NiGe, (001) film, about 12 Å thick, with Al for the outermost Ge; DFT (r2SCAN); work function: 3.94 eV